DFT results

- tetragonal Y5AgCu2 (I4/mcm, No. 140): TM density of electronic states g(E) within roughly 0.4 eV on either side of the Fermi level 1.226 states/eV per atom